Formula & Symmetry & Theory & Remark & Mixing energy relative to HfPtAl and ZrPtAl in the P-62m structure [meV per atom] \\
\hline
HfZr2Pt3Al3 & Amm2, orthorhombic & hybrid DFT (HSE06) & doubtful: it includes the strain energy of another functional's geometry & 1.567 \\
Hf2ZrPt3Al3 & Amm2 & DFT (r2SCAN) & doubtful: the cell and its end members may not have kept one structure & -4.193 \\